r2SCAN+rVV10 with the gap of HSE06, with independent particles gives ZnTe (F-43m) a highest principal long-wave refractive index of 2.73 and an energy of the single oscillator that stands for its dispersion of 5.0 eV.

r2SCAN with the gap of HSE06, with independent particles gives Ba₂TiSnO₆ (Fm-3m) a highest principal long-wave refractive index of 2.11 and an energy of the single oscillator that stands for its dispersion of 8.4 eV.

r2SCAN with the gap of HSE06, with independent particles gives Ba₃Y₄O₉ (R32) a highest principal long-wave refractive index of 1.94 and an energy of the single oscillator that stands for its dispersion of 9.3 eV.

r2SCAN with the gap of HSE06, with independent particles gives Sr5Nb4O15 (P-3m1) (gap: HSE06) a highest principal long-wave refractive index of 2.12 and an energy of the single oscillator that stands for its dispersion of 8.4 eV.

r2SCAN+rVV10 with the gap of HSE06, with independent particles gives wurtzite-stannite Cu₂MgSiS₄ a highest principal long-wave refractive index of 2.42 and an energy of the single oscillator that stands for its dispersion of 6.5 eV.

r2SCAN with the gap of HSE06, with independent particles gives MgHgO₂ (R-3m) a highest principal long-wave refractive index of 2.45 and an energy of the single oscillator that stands for its dispersion of 6.5 eV.

r2SCAN with the gap of HSE06, with independent particles predicts that AgHg₂GaS₄ (Pmn2₁) has a highest principal long-wave refractive index of 2.63 and an energy of the single oscillator that stands for its dispersion of 4.0 eV.

r2SCAN with the gap of HSE06, with independent particles predicts that TiSn(BO₃)₂ (R-3) has a highest principal long-wave refractive index of 2.21 and an energy of the single oscillator that stands for its dispersion of 6.3 eV.

r2SCAN with the gap of HSE06, with independent particles predicts that CaTi₂O₅ (Pmmn) has a highest principal long-wave refractive index of 2.02 and an energy of the single oscillator that stands for its dispersion of 9.3 eV.

r2SCAN with the gap of HSE06, with independent particles gives scheelite-type CaMoO₄ a highest principal long-wave refractive index of 2.08 and an energy of the single oscillator that stands for its dispersion of 8.5 eV.

r2SCAN with the gap of HSE06, with independent particles gives Ca3Ti2O7 (Cmcm) a highest principal long-wave refractive index of 2.14 and an energy of the single oscillator that stands for its dispersion of 7.6 eV.

r2SCAN with the gap of HSE06, with independent particles gives ilmenite-type LiNbO₃ (R-3) a highest principal long-wave refractive index of 2.14 and an energy of the single oscillator that stands for its dispersion of 8.8 eV.

r2SCAN with the gap of HSE06, with independent particles predicts that melilite-type Sr₂ZnSi₂O₇ has a highest principal long-wave refractive index of 1.66 and an energy of the single oscillator that stands for its dispersion of 13.1 eV.

r2SCAN with the gap of HSE06, with independent particles predicts that CaAl₂O₄ (P2₁/m) has a highest principal long-wave refractive index of 1.73 and an energy of the single oscillator that stands for its dispersion of 12.9 eV.

r2SCAN with the gap of HSE06, with independent particles predicts that Pb₂TiO(AsO₄)₂ (C2/c) has a highest principal long-wave refractive index of 2.16 and an energy of the single oscillator that stands for its dispersion of 7.3 eV.

r2SCAN+rVV10 with the gap of HSE06, with independent particles predicts that Cd₄Te₃Se (P-43m) has a highest principal long-wave refractive index of 2.65 and an energy of the single oscillator that stands for its dispersion of 4.2 eV.

r2SCAN with the gap of HSE06, with independent particles predicts that MgHg₄Te₅ (I-4) has a highest principal long-wave refractive index of 3.22 and an energy of the single oscillator that stands for its dispersion of 2.0 eV.

r2SCAN with the gap of HSE06, with independent particles predicts that CsTiO(AsO₄) (Pna2₁) has a highest principal long-wave refractive index of 1.90 and an energy of the single oscillator that stands for its dispersion of 8.5 eV.

r2SCAN with the gap of HSE06, with independent particles predicts that La₃Ga₅O₁₂ (Ia-3d) has a highest principal long-wave refractive index of 1.92 and an energy of the single oscillator that stands for its dispersion of 10.5 eV.

r2SCAN+rVV10 with the gap of HSE06, with independent particles gives Mg₄Te₃Se (P-4m2) a highest principal long-wave refractive index of 2.24 and an energy of the single oscillator that stands for its dispersion of 6.0 eV.

r2SCAN+rVV10 with the gap of HSE06, with independent particles predicts that Cu₂ZnSiS₄ (Pmn2₁) has a highest principal long-wave refractive index of 2.54 and an energy of the single oscillator that stands for its dispersion of 6.3 eV.

r2SCAN with the gap of HSE06, with independent particles gives Sr₃Sc₂Ge₃O₁₂ (Ia-3d) a highest principal long-wave refractive index of 1.82 and an energy of the single oscillator that stands for its dispersion of 10.9 eV.

r2SCAN with the gap of HSE06, with independent particles gives Dion–Jacobson KCa₂Nb₃O₁₀ (P2₁/m) a highest principal long-wave refractive index of 2.05 and an energy of the single oscillator that stands for its dispersion of 8.7 eV.

r2SCAN with the gap of G0W0@r2SCAN, with independent particles gives double perovskite LiLa₂TaO₆ (gap: G0W0) a highest principal long-wave refractive index of 2.00 and an energy of the single oscillator that stands for its dispersion of 10.8 eV.